Computed values

According to r2SCAN+rVV10, trigonal Mg3O(OH)4 in P-3m1 has an atomic volume of 8.2 Å^3/atom.